Compound, Symmetry, System, Theory, Calculated Eg [eV], experimental value
VHf4CN4, "R3m, No. 160", -, PBEsol, 0.00, -
PdNi7Ge7Si, Pm, -, MS2, 0.00, -
Al2GaBN4, "P3m1, No. 156", -, PBEsol, 3.40, -
Ti4Pt3NiSi8, Pm, +2% uniaxial strain along [001], PBEsol, 0.00, -
zinc-blende CdS, F-43m, at 4 GPa, PBE0, 2.75, "CdS (zincblende, F-43m) at ambient pressure: band gap 2.4 eV (300 K, direct)"
ReO3-type AlF3, -, "(001) biaxial strain, ε∥ = -3%, ε⊥ = 0", GW (G0W0@PBEsol), 12.68, unstrained AlF3 (R-3c): band gap 11.0 eV (approximate value)
Ge5Si, "P2/m, No. 10", -, LDA, 0.17, -
baddeleyite-type TiO2, "P21/c, No. 14", -, r2SCAN, 2.70, "TiO2 (anatase, I41/amd): band gap 3.2 eV (bulk value)"